DFT results

| Crystal | Theory | Result |
|---|---|---|
| CoSi (110)/TaB2 (10-11) junction | r2SCAN+rVV10 | work of separation 2.45 J/m²; shortest distance across 1.98 Å; contact potential 0.55 eV |
| Fm-3m ThP(100) on P42/nmc HfO2(001) | r2SCAN+rVV10 | shortest distance across 2.35 Å; interface dipole -1.12 eV |